Simulation summary

1. Al5N4As [Cm], Si substituting for Al (next to 4 N), 1 in 15: r2SCAN+SOC (remark: doubtful: it includes the strain energy of another functional's geometry) energy of substitution 1.78 eV
2. monoclinic BaMgSnAs2 [Cc], Ca_Ba defect, 1 in 6: AM05 (remark: doubtful: it includes the strain energy of another functional's geometry) energy of substitution 0.69 eV
3. tetragonal VIr2Zn [P4/mmm], Cu_Zn defect, 1 in 8: r2SCAN+SOC energy of substitution 0.75 eV
4. triclinic K2WO3S [P-1], Sb_S defect, 1 in 4: rev-vdW-DF2 (remark: doubtful: it includes the strain energy of another functional's geometry) energy of substitution 3.60 eV
5. Mg2ZnSb2 [P3m1], Cd substituting for Zn, 1 in 9: HSE06 energy of substitution -0.03 eV
6. FeGe2 [I4/mcm], As substituting for Ge, 1 in 16: HSE06 (remark: doubtful: it includes the strain energy of another functional's geometry) energy of substitution -0.11 eV
7. Au2SnBi [P-6m2], Si substituting for Bi, 1 in 8: r2SCAN+SOC (remark: doubtful: it includes the strain energy of another functional's geometry) energy of substitution 0.19 eV
8. cubic Nb3In [Pm-3n], Al_In defect, 1 in 8: HSE06 energy of substitution -0.83 eV
9. tetragonal Hf3ZrC2N2 [P4mm], B_C defect (next to 5 Hf and 1 Zr), 1 in 8: MACE-MPA-0 (machine-learned potential) energy of substitution 1.36 eV
10. orthorhombic Sr2Cu3ZnSn4 [C222], In_Sn defect (site 1 of 3), 1 in 12: PET-MAD-S 1.6 (machine-learned potential) energy of substitution 0.00 eV
11. tetragonal HfGeSe [P4/nmm], Cl_Se defect, 1 in 16: SCAN+rVV10 (remark: doubtful: it includes the strain energy of another functional's geometry) energy of substitution 0.41 eV
12. cubic HfNb2Mo [F-43m], Sc_Hf defect, 1 in 8: PBEsol energy of substitution 0.54 eV
13. GeSb4Se4 [P-3m1], As substituting for Ge, 1 in 4: r2SCAN+rVV10 (remark: doubtful) energy of substitution 1.14 eV
14. CaGeP2O8 [C2/c], Bi substituting for Ge, 1 in 4: PET-OMat-S+D3(BJ) (machine-learned potential) energy of substitution 2.89 eV
15. NbPd6Cu [P4/mmm], Fe substituting for Cu, 1 in 4: PBEsol energy of substitution 0.04 eV
16. orthorhombic La2AgSi3 [Fmmm], Ba_La defect (next to 4 Ag and 8 Si), 1 in 8: HSE06 energy of substitution 1.30 eV
17. orthorhombic MgNiO2 [Pmmm], N_O defect (next to 4 Mg and 2 Ni), 1 in 24: PBEsol energy of substitution 4.44 eV
18. rhombohedral Ag3NO3Se [R3c], As_N defect, 1 in 4: PBEsol energy of substitution -1.06 eV
19. orthorhombic ZrGe2Si3N8 [Imm2], O_N defect (next to 1 Ge and 3 Si), 1 in 16: LDA (remark: doubtful: it includes the strain energy of another functional's geometry) energy of substitution -1.09 eV
20. BaZrO3 [I4/mcm], Re substituting for Zr, 1 in 6: r2SCAN energy of substitution 6.46 eV
21. Zr5Te6 [P-3m1], P substituting for Te (site 3 of 3), 1 in 18: r2SCAN energy of substitution -0.12 eV
22. Li3HTeO4 [P21/m], Pb substituting for Li (site 1 of 2), 1 in 12: HSE06+D3(BJ) (remark: doubtful: it includes the strain energy of another functional's geometry) energy of substitution 5.19 eV
23. monoclinic Ge5Te6 [C2/m], Sb_Ge defect (site 1 of 3), 1 in 15: r2SCAN energy of substitution -0.29 eV
24. tetragonal InGaAl2Sb4 [P-42m], Sn_In defect, 1 in 6: SOGGA11 (remark: doubtful: it includes the strain energy of another functional's geometry) energy of substitution 0.08 eV
25. trigonal Cd5ZnSe3Te3 [P3m1], Bi_Te defect (site 2 of 3), 1 in 9: PBEsol energy of substitution 1.90 eV
26. La2CuO4 [Cmce], Sc substituting for La, 1 in 8: r2SCAN+SOC energy of substitution 0.75 eV
27. rhombohedral HgGa4Sb4Se [R3m], Ge_Ga defect (site 4 of 4), 1 in 16: r2SCAN+rVV10 (remark: doubtful: it includes the strain energy of another functional's geometry) energy of substitution 1.21 eV
28. rhombohedral MgTe (magnesium telluride) [R-3m], Cd_Mg defect, 1 in 14: LDA (remark: doubtful: it includes the strain energy of another functional's geometry) energy of substitution 1.01 eV
29. cubic MoNi5 [F-43m], Re_Mo defect, 1 in 4: MACE-MPA-0 (machine-learned potential) energy of substitution 0.72 eV
30. hexagonal SrAuP [P-6m2], Ca_Sr defect (site 1 of 2), 1 in 12: HSE06 (remark: doubtful: it includes the strain energy of another functional's geometry) energy of substitution 0.20 eV
31. 1T-ZrTe2 [P-3m1], Re substituting for Zr, 1 in 9: rVV10 energy of substitution 3.88 eV
32. rhombohedral TaS2 (tantalum disulfide) [R-3m], F_S defect (site 1 of 2), 1 in 16: r2SCAN (remark: doubtful: it includes the strain energy of another functional's geometry) energy of substitution -1.99 eV